Simulation summary

Formula; Symmetry; Case; Functional; Remark; Result
monoclinic PdV5(110) surface; C2/m; 11.4 Å thick; r²SCAN+SOC; -; density of states within about 0.2 eV of the Fermi energy 0.929 states/eV per atom
trigonal Nb2TaSiC4; P3m1; neutral Ta-on-Si antisite defect (Ta_Si), supercell size: 32 atoms; DFT (PBEsol); -; density of states within about 0.4 eV of the Fermi energy 0.406 states/eV per atom
tetragonal SnPd9Hf2; P4/mmm; Zr at the Hf position (Zr_Hf), 1 out of 4; PET-OMat-S (machine-learned potential); -; energy of substitution 0.23 eV
monoclinic Ti2Hf3Se8Te2; Cm; nanosheet, 1L; r2SCAN meta-GGA; -; workfunction 5.21 eV
Cu2CdGeSe2Te2; C2; -; PBE0; -; theoretical HOMO-LUMO energy gap ΔEHL 1.370 eV
Sr3Ir4Sn4; I-42m; neutral Sr vacancy, 33-atom cell; r2SCAN meta-GGA; -; density of states within about 0.4 eV of the Fermi energy 0.491 states/eV per atom
rhombohedral RuLa2BaO6; R-3; -; HSE06 hybrid DFT; doubtful; theoretical widest band gap in the vicinity of the Fermi level 2.109 eV
NaMgCuF6; P312; (11-20) surface, 7.7 Å film; HSE06 hybrid DFT; doubtful: the run may have ended in a false, metastable or unconverged electronic or spin state; "mean nearest-neighbour distance 1.874 Å; minimum interatomic distance 1.741 Å"